Computed values

| Formula | System | Method | Remark | Deformation energy of the surface [eV] | Deformation energy of the adsorbate [eV] | Interaction energy of the deformed adsorbate and surface [eV] | Nonlocal dispersion term of the adsorption energy [eV] |
|---|---|---|---|---|---|---|---|
| pyridine adsorbed on fluorinated anatase TiO2(001), with 4.7 terminal F per nm² | coverage 0.78 per nm², intact | r2SCAN+rVV10 | the real surface's reconstruction is left out | 0.71 | 0.03 | -2.20 | -0.36 |
| ethanethiol inhibitor adsorbed on uncovered Cu(110) | coverage 0.93 per nm², intact | r2SCAN+rVV10 | - | 0.05 | 0.02 | -1.30 | -0.34 |